Computed values

Q: What does transition-state theory on r2SCAN+rVV10 (no better than guessing on published processes) give for the initial uptake of MoCl5 with no inhibitor on uncovered Mo(110) compared with an OH/H2O (3:1)-terminated GaN(0001) surface, one group per top Ga atom (P_prec = 10 Pa) (remark: this method missed its lab check on sticking probabilities; first steps on ideal surfaces, not a film's selectivity; the slab has a lower form; this approach missed its lab check on selectivity; uptake on GaN is rough; uptake on Mo(110) may be too high)?
A: The decadic logarithm of the uptake rate ratio r(Mo(110))/r(GaN) at 250 °C is 0.2, the decadic logarithm of the uptake rate ratio r(Mo(110))/r(GaN) at 400 °C is 1.5 and the decadic logarithm of the uptake rate ratio r(Mo(110))/r(GaN) at 550 °C is 2.5.